orthorhombic GaCd₂AsS₂ in Pmn2₁
functional: r²SCAN+rVV10
volume: 24.1 Å³/atom

YCo3O6 in Pnma
functional: r2SCAN
bulk modulus: 226 GPa